Crystal & Symmetry & Functional & Result \\
\hline
intermetallic Zr$_{2}$TiIn & C2/m & r²SCAN & closest Zr–Ti contact distance 2.93 angstrom; closest Zr–In contact distance 3.05 angstrom \\
lithium chromium uranium sulfide Li$_{4}$CrU$_{3}$S$_{8}$ & C2/m & r²SCAN & closest Cr–S contact distance 2.53 angstrom; closest Li–S contact distance 2.59 angstrom; closest U–S contact distance 2.73 angstrom \\